According to hybrid DFT (HSE06), Au2C3SeS2 (space group P-1) (remark: doubtful: it includes the strain energy of another functional's geometry) has an energy of mixing from Au2C3S3 and Au2C3Se3 in the P-1 structure of 1.071 meV/atom.
At the DFT (PBEsol) level, Au4C6Se3S3 (space group #1) (remark: doubtful: the cell and its end members may not have kept one structure) shows an energy of mixing from Au2C3S3 and Au2C3Se3 in the P-1 structure of 2.029 meV/atom.